Calculated properties

Q: What does PBEsol ΔSCF on r2SCAN+rVV10 geometries give for a surface Ge atom (bonded to 3 Ge, and to O of the adsorbate; 0.7 Å below the adsorbate-free surface's top heavy atom) beside intact adsorbed EtOH on unpassivated germanium (100) in the p(2×2) tilted-dimer structure (surface concentration Γ = 0.78 nm⁻²) (remark: a 3p hole stands in for the 3d one)?
A: The BE(Ge 3d5/2) relative to E_vac of the surface prior to adsorption (single-line experimental calibration) is 34.27 eV and the Ge 3d5/2 BE shift from the substrate signal is 0.45 eV.